Simulation summary

half-Heusler MnIrSb was studied in r2SCAN, where its unscreened intraband plasma energy equals 4.90 eV, its first (lowest) plasmon energy equals 15.63 eV, its solar-weighted absorptance of an optically thick sample equals 51 %, its visible transmittance T_vis at a film thickness of 10 nm equals 34 % and its interband ε_2 averaged over 800–2500 nm equals 14.

Ba2Pd6InBi (space group C2/m) was studied in r2SCAN, where its unscreened intraband plasma energy equals 2.59 eV, its minimum unscreened plasma energy over polarizations equals 1.96 eV, its first (lowest) plasmon energy equals 21.09 eV, its solar-weighted absorptance of an optically thick sample equals 47 %, its visible transmittance T_vis at a film thickness of 10 nm equals 25 % and its spectral width of the hyperbolic regime equals 0.00 eV.

Ti4VAl3 (space group Pmma) was studied in r2SCAN, where its magnetic moment per atom equals 0.00 Bohr magnetons per atom.

Within r2SCAN, Sc2PdAl8 (space group P4/mmm) is found to have a real relative permittivity (n² − k²) at 633 nm of 8.3 and an imaginary part of the dielectric function at 633 nm of 28.

AgCu2PdF8 (space group C2/m) was studied in r2SCAN+U, where its mean atoms-in-molecules (AIM) charge on Ag equals 1.24 e, its mean atoms-in-molecules (AIM) charge on Cu equals 1.44 e, its mean atoms-in-molecules (AIM) charge on Pd equals 1.40 e and its mean atoms-in-molecules (AIM) charge on F equals -0.69 e.

BaCa2ZnS4 (space group Cmcm) was studied in r2SCAN, where its ∂E_g/∂p equals -31.2 meV/GPa, its computed V(dE_g/dV) equals 1.70 eV, its computed hydrostatic deformation potential of the lowest direct gap (dE/d ln V) equals 1.53 eV and its bulk modulus (K) equals 54.5 GPa.

TiMnCo2Pt2Al2 (space group P-4m2) was studied in r2SCAN, where its magnetic moment at the Ti site equals -0.09 Bohr magnetons, its magnetic moment at the Mn site equals 3.77 Bohr magnetons, its magnetic moment at the Co site equals 1.58 Bohr magnetons and its magnetic moment at the Pt site equals 0.22 Bohr magnetons.

SrNi2As2 (space group P4/nmm) was studied in r2SCAN, where its wavelength of the reflectance dip equals 460 nm and its reflectance at the dip equals 24 %.

Pd7Pt4Cu (space group P-3m1) was studied in r2SCAN, where its DOS at the Fermi level (SOC included) equals 1.48 per eV per atom.

Within r2SCAN+rVV10 shifted to the HSE06 gap, C30H32N6NiO4P2S4 (space group P-1) is found to have a n(0) of 1.83, a high-frequency dielectric constant of 3.35, a refractive index at a wavelength of 589 nm of 1.91, a double refraction at long wavelengths of 0.338, a Δn at 589 nm of 0.425 and a direct absorption edge (α = 1 μm⁻¹) of 2.25 eV.

Ca2PdPt3Ga4 (space group P-4m2) was studied in r2SCAN (remark: metallic, and in good metals electrons carry most of the heat), where its Pugh's ratio B/G equals 5.12, its longitudinal sound velocity equals 3.81 km/s, its shear-wave speed c_s equals 1.50 km/s, its average sound speed v_avg equals 1.70 km/s, its Debye temperature θ_D equals 191 K and its glass limit of κ_lat equals 0.54 W/(m K).

AgAu7Zn2 (space group I4/mmm) was studied in r2SCAN, where its unscreened intraband plasma energy equals 7.27 eV, its minimum unscreened plasma energy over polarizations equals 6.91 eV, its LSPR quality factor −ε′/ε″ (λ = 633 nm) equals 2.4, its solar-weighted absorptance of an optically thick sample equals 19 %, its visible transmittance T_vis at a film thickness of 10 nm equals 41 % and its spectral width of the hyperbolic regime equals 0.00 eV.

Within r2SCAN+rVV10, Cs4RbK3Br8 (space group R-3m) is found to have a zz component of the Rb electric-field-gradient tensor in its principal axis system of 1.62 ×10²¹ V/m², an EFG asymmetry parameter η at the Rb site of 0.00, an absolute value of eQV_zz/h at the rubidium nucleus of 5.23 MHz, a highest NQR transition frequency for Rb of 2.62 MHz, a zz component of the K electric-field-gradient tensor in its principal axis system of 0.49 ×10²¹ V/m² and an EFG asymmetry parameter η at the K site of 0.37.

Within r2SCAN, Sc6Ge2BiSe3 (space group C2/m) is found to have a zz component of the Ge electric-field-gradient tensor in its principal axis system of -0.83 ×10²¹ V/m², an EFG asymmetry parameter η at the Ge site of 0.32, an absolute value of eQV_zz/h at the germanium nucleus of 3.93 MHz, a highest NQR transition frequency for Ge of 0.650 MHz, a zz component of the Bi electric-field-gradient tensor in its principal axis system of 3.08 ×10²¹ V/m² and an EFG asymmetry parameter η at the Bi site of 0.79.

ordered Ag2Te0.5Se0.5 (space group Amm2) was studied in r2SCAN, where its closest Ag–Se contact distance equals 2.76 angstrom and its closest Ag–Te contact distance equals 2.89 angstrom.

Within r2SCAN, BaCaPd2Ga2 (space group P-3m1) is found to have a plasma frequency ω_p of 4.51 eV, a r.m.s. Fermi speed of 6.24 ×10⁵ m/s, a ρ_0 × λ of 17.2 ×10⁻¹⁶ Ω m², a plasma frequency along the direction where it is lowest of 1.56 eV, a maximum plasma frequency of 5.41 eV and a product of bulk resistivity and mean free path (ρ_0λ) along the optimal axis of 12.2 ×10⁻¹⁶ Ω m².